Computed values

Compound & Symmetry & Case & Functional & Remark & E_f [eV atom⁻¹] & measured \\
\hline
CoNi₃Ag₄ & R3m, rhombohedral & - & DFT (r2SCAN) & doubtful & 0.30 & - \\
CaMgPt₄ & F4̄3m, cubic & - & SevenNet-0 (machine-learned potential) & - & -0.78 & - \\
MnAl & Imma, orthorhombic & spins ferromagnetic & DFT (PBEsol) & - & -0.21 & MnAl (phase not stated): formation enthalpy = -43.4 kJ/mol \\
MgHgZn₈Se₆Te₄ & C2, monoclinic & - & DFT (r2SCAN) & - & -0.71 & - \\